{"formula": "As2BaF8", "sg": "C2/m", "case": "hole carriers", "xc": "r²SCAN+SOC", "S (900 K, doping 1e+18 cm⁻³) [μV K⁻¹]": 826, "S (900 K, doping 1e+19 cm⁻³) [μV K⁻¹]": 628, "S (900 K, doping 1e+20 cm⁻³) [μV K⁻¹]": 429, "S (900 K, doping 1e+21 cm⁻³) [μV K⁻¹]": 233}
{"formula": "Sr(ClO3)2", "sg": "Fdd2", "case": "holes", "xc": "HSE06+SOC", "remark": "The holes are so heavy that they may hop rather than move in bands, which the calculation assumes", "S (900 K, doping 1e+18 cm⁻³) [μV K⁻¹]": 854, "S (900 K, doping 1e+19 cm⁻³) [μV K⁻¹]": 656, "S (900 K, doping 1e+20 cm⁻³) [μV K⁻¹]": 457, "S (900 K, doping 1e+21 cm⁻³) [μV K⁻¹]": 258}
{"formula": "BiOSe", "sg": "I4/mmm", "case": "electron carriers", "xc": "HSE06+SOC", "S (900 K, doping 1e+18 cm⁻³) [μV K⁻¹]": -380, "S (900 K, doping 1e+19 cm⁻³) [μV K⁻¹]": -406, "S (900 K, doping 1e+20 cm⁻³) [μV K⁻¹]": -222, "S (900 K, doping 1e+21 cm⁻³) [μV K⁻¹]": -74}
{"formula": "yavapaiite-type BaHfO8P2", "case": "electron carriers", "xc": "HSE06+SOC", "S (900 K, doping 1e+18 cm⁻³) [μV K⁻¹]": -727, "S (900 K, doping 1e+19 cm⁻³) [μV K⁻¹]": -529, "S (900 K, doping 1e+20 cm⁻³) [μV K⁻¹]": -332, "S (900 K, doping 1e+21 cm⁻³) [μV K⁻¹]": -145}